At the PBEsol level, tetragonal HfTiZr2Ta4Ge4 (P4mm, No. 99) (-1% uniaxial strain along [100]) shows an electronic density of states near the Fermi level (within about 0.4 eV) of 0.527 states/eV per atom, an elastic strain energy of 0.431 meV per atom and a σ (uniaxial, tension positive) of -0.602 GPa. According to PET-OMat-S (machine-learned potential), Ba2Ca2LiZn (Amm2) has a Voigt–Reuss–Hill shear modulus of 8.92 GPa, a Young's modulus E in the Hill approximation of 22.13 GPa, a Hill-averaged Poisson ratio of 0.240, a vL (polycrystal) of 3.004 km s⁻¹, a transverse acoustic velocity vT in polycrystalline form of 1.757 km s⁻¹ and a ΘD (elastic) of 168.4 K. According to r²SCAN, rhombohedral In2CoNiSb2 (R3m, No. 160) has an atomic volume of 20 Å³/atom. According to PET-MAD-S 1.6 (machine-learned potential), rhombohedral Zn7S5SeTe (R3m, No. 160) has a softest optical mode frequency at q = 0 (negative if unstable) of 30.53 cm-1.